We ran DFT-PBEsol on PbSbAsO6 (P312) (remark: doubtful: it includes the strain energy of another functional's geometry) and found that its mixing enthalpy with respect to P-31m PbAs$_2$O$_6$ and P-31m PbSb$_2$O$_6$ is 12.83 meV/atom.